DFT results

- NbPt2S4Te2 (C2/m), on the lattice of VPt2S4Te2: LDA average DOS within approximately ±0.2 eV of the Fermi level 0.562 states/eV per atom